Simulation summary

At the DFT (PBEsol) level, FeCoNi$_2$ (space group Pmmm) (-2% biaxial strain in the (001) plane) shows a DOS within ~0.2 eV of E$_F$ of 0.868 states/eV per atom, an average electron speed at the Fermi level of 2.750 10⁵ m/s, a spin polarization near E$_F$ of -64.47 %, a largest on-site spin moment of 2.580 μ_B, an E(ε) − E(0) of 13.88 meV atom⁻¹ and a mean in-plane stress (negative in compression) of -10.38 GPa.